Task: estimate the r2SCAN (VASP) result for Li_Al at the (111) intrinsic stacking fault in Al in Fm-3m.
Answer: Bader charge of Li at the site nearest the fault plane 0.8 e, minimum Li–Al separation for the site nearest the fault plane 2.820 angstrom, off-site shift Δr(Li) at the site closest to the fault 0.02 angstrom, QTAIM charge of Li at a site remote from the fault 0.8 e, d<sub>min</sub>(Li–Al) far from the fault 2.810 angstrom and off-center displacement of Li far from the fault 0.00 angstrom

Q: What does rev-vdW-DF2 give for substitutional Hf on one Al site 5.3 Å below the Al-terminated Al<sub>3</sub>Ta(110) surface?
A: The Hf z-coordinate relative to the top atoms of the clean slab (positive towards vacuum) is -5.27 angstrom, the displacement Δr of Hf from its nominal lattice site is 0.07 angstrom, the shortest d(Hf–Al) is 2.78 angstrom, the shortest d(Hf–Ta) is 2.87 angstrom, the Bader net atomic charge Q(Hf) is 0.79 e and the maximum displacement of the host atoms is 0.15 angstrom.

Task: estimate the ωB97M-V/SMD//B3LYP-D4 result for Zr–N bond cleavage in ZrF<sub>3</sub>-NHZr(OH)<sub>3</sub> (a cluster model of the oxidized zirconium nitride surface) by F⁻ in aqueous solution (3 extra explicit H2O, [etchant] = 1 M, incoming ligand coordinates to the metal first) (remark: this method missed its lab check; includes the metal's uptake of water; the metal may hold too few waters; forms with a further bridge, which can be much lower, were left out).
Answer: reactant-complex free energy at 25 °C, referenced to the free reactants -143.4 kJ/mol, G(TS1) − G(separated reactants) for Zr–F formation at 25 °C -129.0 kJ/mol, G<sub>rel</sub> of the intermediate after coordination of a new non-water ligand to the metal and before bond cleavage (25 °C, reference: separated reactants) -207.6 kJ/mol, ΔG of TS2 vs. separated reactants (Zr–N cleavage, 25 °C) -123.6 kJ/mol and Gibbs free energy of the product complex relative to the separated reactants at 25 °C -224.4 kJ/mol

Q: What does G₀W₀@r2SCAN + r2SCAN relaxation energies give for a Si dopant on a F site in rutile MgF<sub>2</sub> (remark: a charge may not be stable; an unsure finite-size correction; the host's gap may be too narrow; not converged with the cell's size; not checked against measurements)?
A: The (-3/-2) defect level above the top of the valence band is 11.43 eV.

Task: estimate the HSE06 on r2SCAN geometries result for a Ga atom (bonded to 4 O; 3.78 Å from the defect) at interstitial H (charge +1; as a hydroxyl; nearest metals Zn at 2.4 Å, Ga at 2.4 Å, In at 2.4 Å, Ga at 2.8 Å and In at 2.8 Å) in amorphous 1:2:1 indium-gallium-zinc oxide (remark: such values missed their lab check; a learned potential made the glass).
Answer: NQCC C_Q for Ga-71 5.3 MHz

Task: estimate the B2GP-PLYP-D3(BJ)//ωB97X-D3(BJ) result for gaseous Ru(Me-amd)2 (name: bis(N,N'-dimethylacetamidinato)ruthenium) (remark: not checked against measurements; the double hybrid and the other functionals disagree; spin-contaminated; an electronic state is unsure; more diffuse functions might bind the anion more).
Answer: electron affinity E(optimized neutral) − E(optimized anion) -0.46 eV

Q: What does r2SCAN+rVV10 give for the reaction H* + H* → H2(g) (recombinative desorption) at neighbouring atoms of two dimers in one row (Si-H and Si-H) on otherwise clean Si(001)-2×1, with one C atom just under the site (2.36 nm² cell) (remark: this method missed its lab check on barriers; a bare dimer is flat rather than buckled in some state; a state with two lone dangling bonds may have a lower, spin-polarized form)?
A: The forward reaction barrier, E<sub>a</sub>,fwd is 2.69 eV and the reverse reaction barrier relative to the adsorbed product state is 0.49 eV.

Q: What does r2SCAN on r2SCAN+rVV10 geometries give for a surface Rh atom (bonded to 9 Rh, and to C and Al of the adsorbate; 0.2 Å above the adsorbate-free surface's top heavy atom) beside reacted AlMe2Cl (split into CH3AlCl (on Rh) and CH3 (on Rh)) on bare Rh(111) (coverage 1.01 per nm²) (remark: other products may be lower)?
A: The Rh Bader charge (ground state) is -0.27 e and the final-state partial charge on Rh from Bader analysis, including the charge of the core hole is -0.33 e.

Q: What does rev-vdW-DF2 give for the NH<sub>2</sub> adsorbate on the Mo(110) slab with a pre-existing adlayer of 1.7 Cp rings/nm² (slab area 1.75 × 10⁻¹⁴ cm² per cell)?
A: The shortest interfacial N–Mo bond, adsorbate N to surface Mo is 2.17 angstrom and the d_N–H of the adsorbed species is 1.02 angstrom.

Q: What does rev-vdW-DF2 give for (CH3)2NNH2 adsorbed on Hf/N-terminated HfN(100) (remark: the program warned about an electronic state)?
A: The adsorption-induced change in zero-point energy is 0.06 eV, the net Bader charge of the adsorbate is -0.12 e, the work function change upon adsorption at one adsorbate per 1.03 nm² is -0.67 eV and the highest adsorbate normal-mode frequency (harmonic approximation) is 3268 1/cm.

Task: estimate the LAK on r2SCAN geometries result for an In atom (bonded to 6 O at 2.13 to 2.30 Å) in amorphous In-Ga-Zn oxide (In:Ga:Zn = 1:3:6) (defect-free, quenched sample 4) (remark: such values missed their lab check, which had only other elements; a learned potential made the glass).
Answer: ¹¹⁵In NMR quadrupolar coupling parameter C_Q 180 MHz

Task: estimate the r²SCAN result for an O atom (bonded to 4 Zn; 3.16 Å from the defect) at an O vacancy holding one H (charge -1; as H on metal; the missing O was bonded to 1 In and 3 Zn; nearest metals In at 1.4 Å, Zn at 1.8 Å, Zn at 2.1 Å, Zn at 2.7 Å and Zn at 3.3 Å) in amorphous In-Zn-O with In:Zn = 1:3 (remark: such values missed their lab check; a learned potential made the glass; it may ionize in a larger cell; metals trap two of the electrons, and in HSE06 such forms are almost never as stable as charge +1).
Answer: electric quadrupole coupling constant C_Q of the O-17 nucleus 1.81 MHz and quadrupole asymmetry parameter η 0.69

Q: What does ωB97M-V/C-PCM//B3LYP-D4 give for the HF-induced splitting of the Si–N bond in a water-solvated silicon nitride cluster (Si(NH<sub>2</sub>)<sub>2</sub>(OH)-N(SiH<sub>3</sub>)<sub>2</sub>) (3 extra explicit H2O, [etchant] = 1 M, associative pathway) (remark: this method missed its lab check; the change with temperature is unreliable; probably overstates the barrier, as another protonated group would leave first; another path, with a much lower barrier, may be taken instead; ωB97M-V's Si-N barriers are far below those from measured etch rates)?
A: The log10 of the Eyring rate constant per bond (s⁻¹) at 80 °C and 1 M etchant is 1.6.

Q: What does HSE06 ΔSCF on r2SCAN+rVV10 geometries give for a C atom (in C2H5; bonded to 2 H and C, and to Si of the surface) of reacted AlEt3 (split into C4H10Al (on Ge) and C2H5 (on Si)) on Si<sub>0.5</sub>Ge<sub>0.5</sub>(100)-(2×1) with the dangling bond of every dimer atom saturated by one H (θ = 0.82 nm⁻²) (remark: not checked against measurements; one random arrangement of the alloy; other products may be lower)?
A: The C 1s CLS (ref. C bonded to 2 H, C and Al in AlEt3 gas) is 0.11 eV.

Q: What does rev-vdW-DF2 give for SiH<sub>2</sub>CH<sub>3</sub>(ads) on NbSi<sub>2</sub>(10-12) with Si termination?
A: The nearest-neighbour distance from adsorbate Si to surface Si is 2.50 angstrom, the shortest interfacial Si–Nb bond, adsorbate Si to surface Nb is 2.62 angstrom, the shortest interfacial H–Nb bond, adsorbate H to surface Nb is 1.88 angstrom, the d_C–H of the adsorbed species is 1.10 angstrom, the d_C–Si of the adsorbed species is 1.89 angstrom and the d_Si–H of the adsorbed species is 1.72 angstrom.

Task: estimate the PBE0-D3(BJ)//ωB97X-D3(BJ) result for gaseous Si(NC4H8) (name: (pyrrolidino)silicon) (remark: not checked against measurements; a ground state's spin is unsure).
Answer: electron affinity E(optimized neutral) − E(optimized anion) 0.27 eV and vertical electron detachment energy of the anion 0.50 eV

Task: estimate the transition-state theory on r2SCAN+rVV10 result for the reaction [C5H13O2Si]* + Ru(tmm)(CO)3 → [C5H13O2Si]Ru(tmm)(CO)2* + CO (Ru(tmm)(CO)3 = tricarbonyl(trimethylenemethane)ruthenium) at a full inhibitor layer of trimethoxy(propyl)silane (bound by Si(nPr)(OMe)3 → SiC5H13O2* + CH2O* + ½ H2; 2.0 per nm²) on bare W(110) (1.48 nm² cell, gas at 10 Pa) (remark: not checked against measurements; an unconfirmed saddle; with estimated vibrations).
Answer: log10 of the prefactor of the reaction from the adsorbed state in s⁻¹ at 250 °C 10.3 and log10 k<sub>fwd</sub> (k<sub>fwd</sub> in s⁻¹, adsorbed reactant) at 250 °C -6.3

Q: What does HSE06 (relaxed in HSE06) give for chlorine substituting for oxygen in amorphous indium gallium zinc oxide (In:Ga:Zn = 10:1:1) (remark: a learned potential made the glass; not checked against measurements; some sites trap no further electrons; some of its traps are shallow in r2SCAN, and may ionise in a larger cell)?
A: The σ[ε(+1/-1)], site-to-site is 0.45 eV.

Q: What does LAK on r2SCAN geometries give for an O atom (bonded to 2 In and 1 Zn; 3.82 Å from the defect) at an O vacancy (charge +2; the missing O was bonded to 1 In, 1 Ga and 2 Zn; nearest metals Zn at 2.1 Å, In at 2.5 Å, Ga at 2.6 Å, Zn at 2.7 Å and Zn at 3.5 Å) in amorphous 4:2:3 indium-gallium-zinc oxide (remark: such values missed their lab check; a learned potential made the glass; includes a lasting rearrangement of the glass)?
A: The electric quadrupole coupling constant C_Q of the O-17 nucleus is 4.82 MHz.

Task: estimate the r²SCAN result for an O atom (neighbours Ga at 1.84 Å (which has 4 O), Ga at 1.89 Å (3 O), Zn at 1.99 Å (4 O); 2.87 Å from the defect) at an O vacancy (charge +1; the missing O was bonded to 2 Ga and 1 Zn; nearest metals Ga at 1.7 Å, Ga at 1.8 Å, Zn at 3.3 Å, Ga at 3.9 Å and In at 3.9 Å) in amorphous InGaZnO4 of low density (5.24 g/cm³) (remark: not checked against measurements; a learned potential made the glass; this form is never the stable one in HSE06).
Answer: ¹⁷O isotropic hyperfine coupling constant -73.5 MHz, principal ¹⁷O HFCC (smallest in magnitude) -65.2 MHz, ¹⁷O hyperfine coupling A<sub>yy</sub> (intermediate-magnitude principal value) -65.3 MHz and largest-magnitude ¹⁷O A-tensor principal component -90.0 MHz

Q: What does r2SCAN+SOC + Boltzmann transport give for cubic RhSi in P2<sub>1</sub>3 (remark: the same calculation in r2SCAN missed its lab check)?
A: The electron mean free path at 295 K, ρλ/ρ<sub>ph</sub> is 12.0 nm and the current-weighted electron mean free path at 295 K is 16.2 nm.

Task: estimate the r²SCAN result for an O atom (bonded to 3 Ga; 2.78 Å from the defect) at interstitial H (charge -1; as a hydroxyl; nearest metals Ga at 2.5 Å, Ga at 2.5 Å, Ga at 2.8 Å, Ga at 3.0 Å and Ga at 3.0 Å) in amorphous Ga2O3 (remark: not checked against measurements; a learned potential made the glass; metals trap two of the electrons, and in HSE06 such forms are almost never as stable as charge +1; includes a lasting rearrangement of the glass; without the cell's charged background, about 0.2 eV higher per unit of positive charge; with the core hole its sign may differ).
Answer: initial-state O 1s binding energy relative to the average for oxygen in the defect-free film -0.53 eV and initial-state O 1s core-level binding energy shift relative to the same atom in the defect-free structure -0.37 eV

Q: What does transition-state theory on optB88-vdW//r2SCAN+rVV10 give for the reaction O-H* + MoO2Br2 → O-MoO2Br* + HBr on amorphous MoO<sub>3</sub> with an OH density of 4.1 nm⁻², as a model of native Mo oxide (1.46 nm² supercell, gas pressure 10 Pa) (remark: r2SCAN+rVV10 missed its lab check on sticking probabilities; an upper limit; from a constrained structure, not a true saddle; one patch of a glass that a learned potential made; with estimated vibrations)?
A: The log10 of the net rate per site in s⁻¹ at 150 °C, for this reaction in the absence of competing ones is -1.6, the log10 of the net rate per site in s⁻¹ at 250 °C, for this reaction in the absence of competing ones is -1.5, the log10 of the net rate per site in s⁻¹ at 350 °C, for this reaction in the absence of competing ones is -1.4 and the log10 of the net rate per site in s⁻¹ at 450 °C, for this reaction in the absence of competing ones is -1.3.

Task: estimate the ωB97X-D3(BJ) result for gaseous Te(OH)(OMe)⁻ (doublet, anion of: hydroxo(methoxo)tellurium).
Answer: center-to-ligand d<sub>min</sub>(Te–O) 2.140 angstrom, longest center-to-ligand Te–O distance 2.151 angstrom and O–Te–O angle 172 deg